{"formula": "Ga₅In₂Ag₄", "sg": "No. 71", "xc": "r²SCAN", "mean Bader charge (Ag) [e]": -0.28, "mean Bader charge (In) [e]": 0.36, "mean Bader charge (Ga) [e]": 0.08}
{"formula": "Sc4CoRu2Sn", "sg": "R-3m", "xc": "r²SCAN", "sizes of spin moments (with spin-orbit coupling, Co) [μB]": 1.45, "sizes of spin moments (with spin-orbit coupling, Ru) [μB]": 0.29}